Relaxed structures from a DFT study of N on C's site next to O on C's site in SiC (P63mc)

They can include metastable forms and reference structures, such as a clean host or a free molecule. Learned potentials proposed many of the starting structures, and made any amorphous part.

A periodic cell (C78NOSi80, charge +1), relaxed in HSE06:
160
Lattice="-6.1558 10.6622 0 7.6948 -2.6655 -10.0772 -12.3116 -5.3311 0" pbc="T T T"
Si -3.101 -5.322 -10.07
Si -7.673 -2.661 -10.074
Si -4.617 -2.652 -10.074
Si 4.604 -2.692 -10.073
Si 7.673 -2.665 -10.073
Si -9.233 0.002 -10.074
Si -6.149 0.031 -10.061
Si -3.093 0.046 -10.072
Si 3.085 -0.013 -10.076
Si 6.149 -0.004 -10.075
Si -7.769 2.658 -10.068
Si 1.603 2.66 -10.075
Si -4.711 2.824 -9.978
C -1.565 2.682 -8.252
C -6.16 -5.334 -8.184
C -3.086 -5.332 -8.183
C -7.696 -2.672 -8.183
C -4.62 -2.664 -8.184
C -1.543 -2.666 -8.193
C 1.536 -2.681 -8.196
C 4.612 -2.674 -8.183
C -9.236 -0.002 -8.185
C -6.168 -0.006 -8.176
C -3.083 0.006 -8.191
C -0.002 -0.003 -8.196
C 3.079 -0.01 -8.184
C -10.782 2.665 -8.184
C -7.706 2.664 -8.195
C 1.546 2.661 -8.189
C -6.162 5.31 -8.208
C -3.086 5.293 -8.198
C 0.001 5.327 -8.19
C -4.687 2.642 -8.114
Si -4.627 -6.221 -7.552
Si -6.158 -3.558 -7.554
Si -3.081 -3.552 -7.56
Si -0.005 -3.56 -7.567
Si -7.701 -0.899 -7.551
Si -4.622 -0.887 -7.556
Si -1.543 -0.887 -7.562
Si 1.54 -0.897 -7.56
Si -9.249 1.774 -7.554
Si -3.103 1.779 -7.57
Si -0.004 1.776 -7.579
Si 3.079 1.767 -7.553
Si -7.704 4.437 -7.56
Si -1.538 4.443 -7.564
Si 1.538 4.439 -7.557
Si -3.079 7.09 -7.569
Si -0.006 7.103 -7.553
Si 4.617 -0.895 -7.548
Si -6.188 1.753 -7.522
Si -4.625 4.425 -7.542
C -9.238 -3.559 -5.657
C -6.157 -3.553 -5.653
C -3.075 -3.556 -5.667
C -10.775 -0.89 -5.663
C -7.701 -0.897 -5.652
C -4.618 -0.886 -5.662
C -1.54 -0.89 -5.668
C 1.541 -0.892 -5.661
C -12.314 1.776 -5.658
C -9.239 1.778 -5.659
C -3.079 1.779 -5.674
C -0.01 1.779 -5.681
C -10.775 4.445 -5.65
C -7.683 4.432 -5.674
C -4.616 4.443 -5.655
C -1.539 4.438 -5.671
C -6.156 7.101 -5.671
C -3.075 7.103 -5.668
C -7.687 -6.216 -5.64
C -6.174 1.764 -5.638
Si -4.613 -2.661 -5.053
Si -9.214 5.322 -5.069
Si -9.234 -5.332 -5.034
Si -6.149 -5.32 -5.02
Si -7.703 -2.673 -5.035
Si -1.537 -2.666 -5.044
Si -9.239 -0.002 -5.037
Si -6.161 -0.008 -5.03
Si -3.076 0.001 -5.042
Si -0.003 0 -5.048
Si -13.848 2.663 -5.032
Si -10.78 2.665 -5.033
Si -7.699 2.659 -5.032
Si -4.622 2.66 -5.041
Si -1.543 2.665 -5.042
Si 1.531 2.665 -5.046
Si -6.148 5.327 -5.041
Si -3.075 5.328 -5.039
Si -0.002 5.329 -5.039
Si -4.615 7.991 -5.044
C -10.78 -2.665 -3.153
C -4.608 -2.661 -3.157
C -3.074 -0.004 -3.151
C 0 0.001 -3.156
C -4.611 2.658 -3.151
C -1.538 2.664 -3.153
C -9.186 5.313 -3.19
C -6.133 5.325 -3.156
C -7.689 7.995 -3.151
C -4.612 7.997 -3.152
C -9.228 -5.327 -3.128
C -7.705 -2.673 -3.128
C -12.31 0.003 -3.149
C -9.238 0.003 -3.147
C -6.154 -0.012 -3.145
C -13.841 2.679 -3.138
C -10.777 2.675 -3.141
C -7.688 2.66 -3.146
C -3.064 5.332 -3.15
C -12.283 5.367 -3.068
Si -10.672 6.236 -2.612
Si -10.786 -4.437 -2.52
Si -7.711 -4.434 -2.512
Si -12.318 -1.773 -2.519
Si -9.251 -1.77 -2.52
Si -6.158 -1.784 -2.529
Si -3.069 -1.776 -2.505
Si -13.843 0.896 -2.513
Si -10.777 0.896 -2.516
Si -7.693 0.883 -2.52
Si -4.613 0.881 -2.519
Si -1.541 0.888 -2.519
Si -9.223 3.545 -2.538
Si -6.144 3.549 -2.52
Si -15.388 3.551 -2.517
Si -12.306 3.571 -2.485
Si -3.074 3.553 -2.519
Si -7.652 6.218 -2.532
Si -4.598 6.218 -2.521
Si -6.151 8.887 -2.521
O -10.165 6.377 -0.946
C -10.799 -4.432 -0.623
C -12.322 -1.768 -0.622
C -9.252 -1.777 -0.624
C -6.181 -1.818 -0.647
C -13.838 0.913 -0.618
C -10.78 0.92 -0.622
C -7.697 0.884 -0.627
C -4.62 0.872 -0.624
C -1.554 0.881 -0.623
C -6.141 3.549 -0.624
C -15.387 3.574 -0.622
C -9.231 3.576 -0.643
C -3.076 3.555 -0.623
C -12.325 3.655 -0.593
N -14.005 6.24 -0.622
C -7.59 6.218 -0.633
C -4.578 6.227 -0.626
C -9.271 8.851 -0.607
C -6.155 8.891 -0.625
Si -7.725 -2.652 -0.002
Si -9.244 0.015 0
Si -6.156 -0.015 -0.006
Si -7.683 2.662 -0.005
Si -9.076 5.32 -0.046
Si -10.852 7.879 -0.003
Si -7.692 7.999 -0.002

A periodic cell (C78NOSi80, charge +1), relaxed in HSE06:
160
Lattice="-6.1558 10.6622 0 7.6948 -2.6655 -10.0772 -12.3116 -5.3311 0" pbc="T T T"
Si -6.194 -5.264 -10.066
Si -3.033 -5.255 -10.067
Si 4.631 -2.669 -10.068
Si -4.616 -2.641 -10.073
Si -7.703 2.67 -10.075
Si -4.613 -7.443 -9.65
C -6.227 -5.206 -8.188
C -3 -5.188 -8.19
C 1.562 -2.665 -8.186
C 4.684 -2.67 -8.181
C -7.709 -2.646 -8.191
C -4.615 -2.628 -8.183
C -1.509 -2.616 -8.189
C -9.235 -0.057 -8.215
C -6.167 0.015 -8.192
C -3.079 0.008 -8.188
C 0.009 0.004 -8.187
C 3.082 -0.01 -8.187
O -10.783 2.066 -8.236
C -1.551 2.637 -8.189
C 1.537 2.637 -8.189
C -7.765 2.674 -8.188
C -4.636 2.67 -8.191
C -6.152 5.336 -8.192
C -3.068 5.326 -8.189
C -0.01 5.252 -8.213
Si -4.609 -5.986 -7.727
Si 0.009 -3.543 -7.556
Si -7.689 -0.902 -7.565
Si -4.617 -0.863 -7.553
Si -6.175 1.784 -7.554
Si -3.092 1.772 -7.552
Si 3.082 1.768 -7.553
Si -4.619 4.447 -7.56
Si -1.556 4.395 -7.562
Si 1.539 4.391 -7.554
Si -7.703 4.475 -7.556
Si -3.062 7.102 -7.551
Si -6.172 -3.485 -7.544
Si -3.045 -3.467 -7.543
Si -1.527 -0.862 -7.549
Si 1.542 -0.888 -7.55
Si 4.629 -0.868 -7.548
Si -9.188 1.647 -7.543
Si -0.003 1.762 -7.545
Si -0.055 6.961 -7.541
C -10.772 4.429 -5.78
C -7.695 -6.221 -5.661
C -9.23 -3.559 -5.656
C -6.151 -3.538 -5.658
C -3.073 -3.534 -5.655
C -10.772 -0.908 -5.66
C -7.696 -0.888 -5.668
C -4.614 -0.875 -5.655
C -12.304 1.754 -5.688
C -9.245 1.762 -5.692
C -6.163 1.78 -5.666
C -3.08 1.777 -5.656
C -7.696 4.444 -5.672
C -4.616 4.442 -5.666
C -1.536 4.428 -5.664
C -6.154 7.109 -5.66
C -3.075 7.105 -5.66
C -1.535 -0.883 -5.647
C 1.539 -0.892 -5.649
C 0.001 1.763 -5.641
Si -6.147 -5.33 -5.074
Si -10.775 2.674 -5.084
Si -7.698 2.67 -5.051
Si -9.242 5.333 -5.078
Si -9.236 -5.332 -5.027
Si -10.771 -2.684 -5.02
Si -7.692 -2.665 -5.033
Si -4.613 -2.652 -5.031
Si -1.532 -2.66 -5.026
Si -9.237 -0.017 -5.037
Si -6.156 0.004 -5.037
Si -3.072 0.006 -5.023
Si 0.003 -0.013 -5.005
Si -4.619 2.665 -5.04
Si -1.539 2.652 -5.023
Si -6.155 5.33 -5.044
Si -3.076 5.324 -5.042
Si 0.003 5.306 -5.033
Si -4.618 7.994 -5.031
Si -1.539 7.996 -5.046
C -9.233 0.002 -3.157
C -13.849 2.663 -3.158
C -10.777 2.669 -3.187
C -7.702 2.662 -3.165
C -4.619 2.66 -3.152
C -12.306 5.33 -3.173
C -9.246 5.324 -3.179
C -6.158 5.322 -3.157
C -3.076 5.326 -3.157
C -9.241 -5.33 -3.132
C -10.772 -2.676 -3.125
C -7.691 -2.664 -3.147
C -4.611 -2.662 -3.144
C -12.312 -0.003 -3.15
C -6.152 0.001 -3.149
C -3.063 0.002 -3.126
C 0.004 -0.03 -3.088
C -1.535 2.653 -3.126
C -7.688 7.99 -3.131
C -4.619 7.989 -3.135
Si -10.785 -4.452 -2.474
Si -7.692 -4.444 -2.525
Si -12.311 -1.776 -2.506
Si -9.226 -1.773 -2.521
Si -6.15 -1.775 -2.517
Si -3.071 -1.778 -2.515
Si -13.853 0.887 -2.522
Si -10.773 0.894 -2.531
Si -7.691 0.889 -2.523
Si -4.61 0.886 -2.514
Si -1.52 0.877 -2.472
Si -6.159 3.546 -2.527
Si -15.391 3.552 -2.522
Si -12.311 3.557 -2.534
Si -9.24 3.551 -2.537
Si -3.083 3.552 -2.524
Si -10.772 6.218 -2.529
Si -7.702 6.2 -2.532
Si -4.618 6.204 -2.524
Si -6.154 8.85 -2.471
N -6.159 8.69 -0.669
C -10.77 -4.413 -0.56
C -12.311 -1.759 -0.608
C -6.136 -1.776 -0.622
C -9.203 -1.744 -0.636
C -13.858 0.897 -0.626
C -10.77 0.899 -0.633
C -7.68 0.895 -0.629
C -4.601 0.883 -0.616
C -1.535 0.912 -0.556
C -9.241 3.545 -0.638
C -6.158 3.541 -0.632
C -15.429 3.558 -0.627
C -12.323 3.558 -0.635
C -3.101 3.574 -0.638
C -13.856 6.221 -0.624
C -10.772 6.216 -0.629
C -7.704 6.187 -0.635
C -4.623 6.202 -0.631
C -9.193 8.883 -0.62
Si -7.682 -2.658 -0.003
Si -9.219 0.028 -0.002
Si -6.145 0.001 0
Si -13.866 2.673 -0.005
Si -10.779 2.67 -0.003
Si -7.696 2.665 -0.003
Si -4.62 2.662 0
Si -12.316 5.333 -0.005
Si -9.242 5.312 -0.004
Si -6.16 5.308 -0.006
Si -3.085 5.339 -0.002
Si -10.754 7.992 -0.003
Si -7.671 7.954 -0.032
Si -4.646 7.966 -0.032

A periodic cell (C78NOSi80, net moment 1 μB), relaxed in HSE06:
160
Lattice="-6.1558 10.6622 0 7.6948 -2.6655 -10.0772 -12.3116 -5.3311 0" pbc="T T T"
Si -6.17 -5.283 -10.063
Si -3.047 -5.271 -10.066
Si -4.609 -7.413 -9.65
O -10.799 2.013 -8.351
C -6.216 -5.225 -8.185
C -2.995 -5.2 -8.191
C -7.702 -2.651 -8.197
C 1.558 -2.669 -8.194
C 4.666 -2.671 -8.196
C -4.613 -2.636 -8.191
C -1.508 -2.623 -8.195
C -9.23 -0.051 -8.224
C -6.161 0.01 -8.2
C -3.076 0.002 -8.195
C 0.011 0.001 -8.195
C 3.082 -0.013 -8.193
C -1.544 2.632 -8.196
C 1.543 2.636 -8.197
C -7.734 2.674 -8.202
C -4.62 2.665 -8.198
C -0.01 5.247 -8.222
C -6.143 5.331 -8.197
C -3.063 5.322 -8.198
Si -4.594 -6.03 -7.709
Si -6.166 -3.501 -7.552
Si -3.045 -3.481 -7.553
Si 0.01 -3.548 -7.566
Si -7.69 -0.898 -7.575
Si -4.615 -0.87 -7.562
Si -1.524 -0.868 -7.558
Si 1.545 -0.892 -7.56
Si 4.635 -0.873 -7.558
Si -9.191 1.682 -7.572
Si -6.165 1.782 -7.568
Si -3.084 1.768 -7.561
Si 0.004 1.761 -7.555
Si 3.088 1.765 -7.562
Si -4.611 4.443 -7.569
Si -1.548 4.395 -7.572
Si 1.544 4.396 -7.569
Si -7.7 4.47 -7.567
Si -0.053 6.978 -7.573
Si -3.062 7.1 -7.565
C -7.688 -6.218 -5.668
C -9.226 -3.558 -5.664
C -6.149 -3.532 -5.662
C -3.07 -3.529 -5.662
C -10.767 -0.905 -5.672
C -7.694 -0.883 -5.677
C -4.611 -0.874 -5.664
C -1.53 -0.883 -5.656
C 1.544 -0.892 -5.659
C -12.296 1.763 -5.71
C -9.246 1.771 -5.708
C -6.157 1.783 -5.677
C -3.074 1.777 -5.664
C 0.007 1.763 -5.651
C -7.694 4.447 -5.679
C -4.611 4.442 -5.674
C -1.53 4.43 -5.674
C -10.769 4.458 -5.748
C -6.15 7.108 -5.669
C -3.069 7.104 -5.673
Si -6.141 -5.321 -5.07
Si -9.234 -0.007 -5.05
Si -10.771 2.689 -5.095
Si -7.697 2.67 -5.065
Si -9.24 5.34 -5.075
Si -6.152 5.328 -5.053
Si -3.069 5.324 -5.051
Si -1.531 7.996 -5.06
Si -9.229 -5.332 -5.036
Si -10.766 -2.68 -5.03
Si -7.69 -2.66 -5.041
Si -4.61 -2.652 -5.039
Si -1.529 -2.661 -5.036
Si -6.154 0.006 -5.047
Si -3.069 0.005 -5.032
Si 0.008 -0.013 -5.013
Si -4.614 2.665 -5.048
Si -1.532 2.654 -5.031
Si 0.009 5.316 -5.05
Si -4.611 7.992 -5.043
C -7.689 -2.664 -3.154
C -4.608 -2.664 -3.151
C -12.307 -0.002 -3.165
C -9.232 0.001 -3.166
C -6.149 -0.001 -3.158
C -13.843 2.66 -3.169
C -10.774 2.669 -3.192
C -7.699 2.66 -3.174
C -4.613 2.658 -3.16
C -12.307 5.332 -3.17
C -9.236 5.324 -3.177
C -6.152 5.32 -3.165
C -3.069 5.321 -3.165
C -9.236 -5.331 -3.142
C -10.769 -2.678 -3.136
C -3.061 0 -3.137
C 0.008 -0.035 -3.099
C -1.529 2.65 -3.137
C -7.686 7.986 -3.144
C -4.611 7.984 -3.15
Si -10.781 -4.456 -2.479
Si -7.69 -4.444 -2.528
Si -12.306 -1.775 -2.516
Si -9.226 -1.775 -2.524
Si -6.147 -1.777 -2.524
Si -3.066 -1.781 -2.523
Si -13.847 0.885 -2.532
Si -10.77 0.893 -2.539
Si -7.69 0.887 -2.532
Si -4.608 0.883 -2.522
Si -1.515 0.873 -2.477
Si -15.386 3.55 -2.532
Si -9.236 3.55 -2.543
Si -6.155 3.543 -2.535
Si -3.075 3.547 -2.526
Si -12.308 3.556 -2.54
Si -10.768 6.216 -2.534
Si -7.696 6.198 -2.535
Si -4.611 6.2 -2.531
Si -6.149 8.839 -2.485
N -6.154 8.642 -0.709
C -10.759 -4.419 -0.574
C -12.307 -1.757 -0.624
C -9.204 -1.753 -0.638
C -6.133 -1.781 -0.63
C -13.853 0.892 -0.636
C -10.767 0.894 -0.64
C -7.68 0.89 -0.637
C -4.601 0.878 -0.627
C -1.537 0.904 -0.572
C -9.238 3.539 -0.644
C -6.154 3.535 -0.639
C -15.424 3.552 -0.637
C -12.319 3.553 -0.64
C -3.09 3.562 -0.639
C -13.849 6.218 -0.63
C -10.766 6.212 -0.635
C -7.7 6.178 -0.64
C -4.612 6.191 -0.639
C -9.188 8.876 -0.63
Si -7.681 -2.662 -0.008
Si -12.308 0.017 -0.004
Si -9.219 0.018 -0.008
Si -6.143 -0.003 -0.008
Si -3.06 -0.007 -0.002
Si -13.864 2.668 -0.013
Si -10.776 2.664 -0.01
Si -7.692 2.66 -0.011
Si -4.612 2.657 -0.006
Si -15.391 5.332 -0.006
Si -12.31 5.33 -0.011
Si -9.237 5.307 -0.011
Si -6.153 5.304 -0.013
Si -3.077 5.328 -0.008
Si -7.662 7.947 -0.042
Si -10.748 7.989 -0.01
Si -4.644 7.959 -0.042

A periodic cell (C78NOSi80, charge -1), relaxed in HSE06:
160
Lattice="-6.1558 10.6622 0 7.6948 -2.6655 -10.0772 -12.3116 -5.3311 0" pbc="T T T"
Si -6.144 -5.327 -10.072
Si 4.685 -2.676 -10.064
Si -4.418 -7.645 -9.724
C -6.2 -5.257 -8.195
C -2.997 -5.203 -8.207
C 1.556 -2.66 -8.193
C 4.665 -2.681 -8.168
C -7.702 -2.646 -8.192
C -4.619 -2.633 -8.191
C -1.515 -2.614 -8.194
C -9.271 -0.033 -8.22
C -6.18 0.024 -8.194
C -3.086 0.009 -8.191
C 0.007 0.01 -8.194
C 3.088 -0.006 -8.188
C -1.552 2.64 -8.192
C -7.746 2.702 -8.196
C -4.632 2.672 -8.193
C 1.535 2.652 -8.19
C -6.144 5.346 -8.198
C -3.071 5.328 -8.191
C -0.014 5.28 -8.216
Si -4.581 -6.107 -7.771
Si -6.165 -3.52 -7.557
Si -3.055 -3.487 -7.559
Si 0.004 -3.54 -7.566
Si -7.718 -0.88 -7.572
Si -4.631 -0.866 -7.561
Si -1.531 -0.861 -7.557
Si 1.545 -0.883 -7.559
Si -9.299 1.732 -7.637
Si -6.191 1.801 -7.559
Si -3.095 1.774 -7.556
Si 0 1.77 -7.554
Si 3.084 1.776 -7.561
Si -4.62 4.448 -7.564
Si -1.551 4.403 -7.567
Si 1.528 4.421 -7.553
Si -7.696 4.478 -7.565
Si -3.072 7.108 -7.554
Si 4.636 -0.884 -7.549
O -10.9 2.186 -7.39
Si -0.117 6.954 -7.412
C -10.769 4.425 -5.779
C -7.698 -6.23 -5.659
C -9.234 -3.551 -5.666
C -6.154 -3.55 -5.667
C -3.083 -3.543 -5.67
C -10.784 -0.88 -5.661
C -7.696 -0.89 -5.673
C -4.618 -0.881 -5.662
C -1.536 -0.882 -5.659
C 1.539 -0.889 -5.663
C -9.187 1.757 -5.671
C -6.153 1.783 -5.666
C -3.081 1.772 -5.659
C 0.002 1.768 -5.653
C -7.693 4.447 -5.673
C -4.621 4.441 -5.667
C -1.549 4.415 -5.664
C -6.164 7.111 -5.67
C -3.101 7.102 -5.661
C -12.427 1.718 -5.55
Si -6.135 -5.346 -5.082
Si -10.785 2.631 -5.139
Si -9.252 5.319 -5.085
Si -9.23 -5.328 -5.041
Si -10.772 -2.657 -5.041
Si -7.692 -2.664 -5.045
Si -4.619 -2.661 -5.044
Si -1.548 -2.665 -5.046
Si -9.227 0.012 -5.046
Si -6.159 0.006 -5.045
Si -3.075 0.001 -5.029
Si 0.005 -0.009 -5.015
Si -1.54 2.646 -5.026
Si -7.697 2.663 -5.045
Si -4.618 2.664 -5.04
Si -6.162 5.332 -5.046
Si -3.082 5.323 -5.041
Si -0.027 5.297 -4.992
Si -4.629 7.995 -5.042
Si -1.586 7.993 -4.991
C -9.231 -5.323 -3.158
C -10.77 -2.651 -3.163
C -7.689 -2.66 -3.156
C -4.614 -2.664 -3.153
C -9.229 0.008 -3.157
C -6.147 0.005 -3.152
C -10.782 2.668 -3.194
C -7.689 2.672 -3.153
C -4.611 2.662 -3.15
C -12.304 5.329 -3.177
C -9.243 5.323 -3.181
C -6.154 5.328 -3.157
C -3.075 5.324 -3.154
C -7.704 7.985 -3.163
C -4.615 7.989 -3.157
C -12.317 -0.012 -3.121
C -3.059 0 -3.137
C 0.018 -0.031 -3.109
C -1.528 2.648 -3.134
C -13.876 2.677 -3.118
Si -10.76 -4.421 -2.515
Si -7.687 -4.441 -2.53
Si -12.306 -1.78 -2.502
Si -9.225 -1.762 -2.526
Si -6.149 -1.774 -2.524
Si -3.072 -1.779 -2.525
Si -13.857 0.892 -2.51
Si -10.772 0.9 -2.534
Si -7.688 0.897 -2.526
Si -4.599 0.886 -2.512
Si -1.504 0.869 -2.467
Si -9.247 3.546 -2.545
Si -3.069 3.547 -2.516
Si -15.409 3.57 -2.512
Si -12.311 3.555 -2.536
Si -6.151 3.552 -2.521
Si -10.771 6.214 -2.534
Si -7.704 6.202 -2.533
Si -4.615 6.212 -2.517
Si -6.162 8.827 -2.511
N -6.187 8.546 -0.78
C -10.682 -4.309 -0.674
C -12.302 -1.754 -0.615
C -6.13 -1.772 -0.629
C -9.188 -1.716 -0.64
C -13.86 0.905 -0.62
C -10.768 0.902 -0.633
C -7.666 0.907 -0.631
C -4.575 0.878 -0.614
C -1.477 0.882 -0.573
C -9.243 3.54 -0.64
C -6.142 3.547 -0.627
C -15.448 3.581 -0.625
C -12.327 3.562 -0.633
C -3.069 3.559 -0.63
C -13.839 6.227 -0.632
C -10.767 6.216 -0.632
C -7.713 6.172 -0.633
C -4.608 6.208 -0.627
C -9.194 8.876 -0.63
Si -7.68 -2.652 -0.012
Si -10.722 -2.587 -0.015
Si -12.312 0.022 -0.003
Si -9.21 0.038 -0.008
Si -6.13 0.006 -0.006
Si -13.885 2.687 -0.008
Si -10.785 2.67 -0.008
Si -7.687 2.674 -0.009
Si -4.597 2.661 -0.001
Si -12.315 5.339 -0.008
Si -9.243 5.305 -0.008
Si -6.15 5.32 -0.007
Si -3.079 5.331 -0.001
Si -15.417 5.367 -0.009
Si -7.677 7.948 -0.041
Si -10.75 7.994 -0.007
Si -4.673 8.004 -0.026
